We ran r2SCAN meta-GGA on Ptᵢ migration in ZrB₂ (zirconium diboride) (space group P6/mmm) (remark: not checked against measurements; may not be converged with the cell's size; a lower path may be missing) and found that its highest saddle-point energy along the Pt diffusion path relative to bulk Pt is 11.52 eV. When SiH₃N(CH₃)₂* on CoSi₂(111) (Si-terminated) with 9.0 Cl per nm² pre-adsorbed (1.12 nm² cell) is calculated with r2SCAN+rVV10//rev-vdW-DF2 (remark: the same calculation in rev-vdW-DF2 missed its lab check on clean surfaces; the surface itself rearranges; may include a further rebuilding of the surface; it binds differently on the clean surface), the ΔE_ads relative to the clean surface (positive = weaker adsorption) is 0.73 eV.